Simulation summary

Within r2SCAN, Ru replacing Bi in tetragonal Bi2O2Se (bismuth oxyselenide) in #139 (6.25% Ru) is found to have an a of 3.880 Å, a lattice constant c of 12.27 Å, a mean dopant–neighbour distance over the 4 closest atoms of 2.299 Å and a ΔV/V (per-atom volumes) of -0.817 %.
orthorhombic Ga5N2P2As in #44 was studied in GAM (remark: doubtful), where its harmonic mean of the directional hole effective masses equals 0.259 mₑ.